r2SCAN+rVV10 gives one CO2 molecule in OSG network (SiCOH) of composition Si$_{27}$C$_{18}$O$_{45}$H$_{54}$ with 1.5 silicon atoms per CH3 group (static structure, most stable location in one simulation box, center-to-nearest-atom distance in undisturbed glass: 2.65 Å, shortest contact: O···H 2.66 Å) (remark: the glass is a bond-switching model) a Bader charge q$_{mol}$ of the molecule of -0.02 e, a largest bond distance within the molecule of 1.171 Å, a largest shift in position of a host atom of 0.49 Å and a deformation energy of the glass of 0.04 eV.